| Formula | Symmetry | Functional | n-type Fermi surface complexity factor N<sub>v</sub>*K* from HSE06 | Effective mass m* of electrons along the axis of smallest mass from the HSE06 hybrid functional [m_e] | HSE06 electron effective mass along the heaviest direction [m_e] | min[E<sub>CB2</sub>(k) − E<sub>CB1</sub>(k)] for k near the CBM (HSE06) [eV] | Assured electron complexity factor (HSE06) | Assured conduction-band density of states effective mass at the HSE06 level [m_e] |
|---|---|---|---|---|---|---|---|---|
| Mg<sub>3</sub>Be<sub>8</sub>Al<sub>6</sub>Si<sub>2</sub>N<sub>16</sub> | P-3m1 | HSE06 hybrid DFT | 1.1 | 0.50 | 1.40 | 0.14 | 1.1 | 0.69 |